DFT results

CoCp2 adsorbed on TiN(111), with a full layer of O in the places of the next N, and H on one O in three, molecular adsorption, coverage 1.08 nm⁻² | r2SCAN+rVV10 in VASP (remark: not checked against measurements; an idealized termination) | ΔE_ads (negative means binding) -0.94 eV
amorphous In-Ga-Zn-O (In:Ga:Zn = 5:1:3), O atom (neighbours Ga at 1.84 Å (which has 4 O), Zn at 1.94 Å (4 O), In at 2.08 Å (5 O); 3.46 Å from the defect) at an O vacancy (charge +2; the missing O was bonded to 3 In and 1 Zn; nearest metals Zn at 2.1 Å, In at 2.5 Å, In at 2.8 Å, In at 2.9 Å and Zn at 3.2 Å), spectrum broadened by 1 eV, photon energies calibrated using the experimental ZnO peak | r2SCAN with half a core hole (remark: not checked against measurements; a learned potential made the glass; includes a lasting rearrangement of the glass) | X-ray absorption cross-section σ at O K-edge peak 1 of 2 1.27 Mb | oxygen K-edge photoabsorption cross section at peak 2 of 2 0.44 Mb
180° domain wall on (110) in polar orthorhombic (Pca21) Hf0.5Zr0.5O2, with the tetragonal pattern kept and the polar layers in register, cations ordered in planes that alternate along c | HSE06 on r2SCAN+rVV10 geometries (remark: not checked against measurements) | calculated band-gap energy (of a single domain, on the supercell's k-mesh) 5.63 eV | calculated band-gap energy (with the walls, on the supercell's k-mesh) 5.46 eV | valence band maximum relative to that of a single domain 0.16 eV | CBM relative to the single-domain CBM -0.02 eV
one Ru atom on an unsupported 1H-MoS2 monolayer in which a single Mo is replaced with Re, at the transition state for crossing the sheet | r2SCAN+rVV10 | magnitude of z relative to the sheet midplane 0.18 angstrom | Bader partial charge of ruthenium 0.31 e | Hirshfeld spin moment of Ru 0.10 μ_B | M_tot 1 μ_B | minimum Ru–S separation 2.24 angstrom | minimum Ru–Re separation 2.29 angstrom
the reaction SiH2OH* → SiH2* + OH* on W(110) | rev-vdW-DF2 | r(O···Si) of the scissile bond in the transition structure 2.55 angstrom | modulus of the imaginary harmonic frequency of the transition structure on a rigid slab 104 1/cm | Bader charge on the adsorbate in the transition state (net) -0.80 e | ΔZPE‡ (forward) 0.00 eV
IrAl(001)/KNbO3(001)/IrAl(001) capacitor (P4mm film, Ir-terminated electrodes) under short-circuit boundary conditions, NbO2-terminated film of 17 cation planes, IrAl electrodes (CsCl structure) coherently strained to the film, sharp interfaces, monodomain | r2SCAN+rVV10 (remark: this method missed its lab check; the electrode is strained by up to 6.1%; sensitive to the k-mesh; carriers spilled into the film in r2SCAN+rVV10, so barriers and fields reflect a pinned band edge, not the interface; includes any change in the interface's bonding) | ΔφBn on switching P from pointing toward the electrode to pointing away from it 0.65 eV | change in electron Schottky barrier height on polarization reversal, scaled to a thick film (P away from minus toward the electrode) 0.87 eV | effective interfacial screening length 0.102 angstrom
OH-terminated amorphous Al2O3 (7.2 OH nm⁻²), reaction [C2H3O2]* + Ru(tmm)(CO)3 → [C2H3O2]Ru(tmm)(CO)2* + CO (Ru(tmm)(CO)3 = tricarbonyl(trimethylenemethane)ruthenium) at a full inhibitor layer of acetic acid (bound by AcOH + OH* → C2H3O2* + H2O; 5.4 per nm²), less one molecule per cell,, surface cell area 1.11 nm² | ωB97M-V//r2SCAN+rVV10 (remark: not checked against measurements; one patch of a glass that a learned potential made; the reference layer relaxed to a lower form; the slab has a lower form) | energy of the adsorbed products relative to the separated reactants 0.40 eV | energy of the separated products relative to the separated reactants 0.63 eV
Si(100)-(2×1), with one H on each dimer atom, C atom (in C13H17HfO; bonded to 3 H and C; 6.1 Å above the adsorbate-free surface's top heavy atom) of the adsorbed product of the step Si-H* + Hf(MeCp)2Me(OMe) → Si-Hf(MeCp)2(OMe)* + CH4, coverage 0.85 per nm² | PBEsol ΔSCF on r2SCAN+rVV10 geometries (remark: not checked against measurements; the product may have lower forms) | core-level C 1s binding-energy shift (relative to C bonded to 3 H and C in gaseous Hf(MeCp)2Me(OMe)) 0.19 eV